crystal, space group, system, method, result
CaCuO₂, P4/mmm, -, OFR2, DOS near EF (about ±0.2 eV) 0.172 states/eV per atom; Fermi-surface average of vF 6.834 10⁵ m/s
WMoPt4, P4/mmm, +2.4% uniaxial strain along [001], DFT (LDA), DOS near EF (about ±0.2 eV) 0.654 states/eV per atom; stress along the uniaxial loading direction (positive for tension) 7.956 GPa